DFT results

[MGGAC] GaAlPt2Rh (space group Cmmm), 1 + 1 superlattice (remark: doubtful: the k-mesh, or the interpolation on it, may be too coarse): near-Fermi-level density of states (DOS, window half-width ≈ 0.4 eV) = 0.259 states/eV per atom
[r2SCAN meta-GGA] Nb4ZrHfN2 (space group P2_1/m), 2 + 2 superlattice: mean bond length at the Hf site for 5-fold coordination = 2.277 Å, mean bond length at the Zr site for 5-fold coordination = 2.331 Å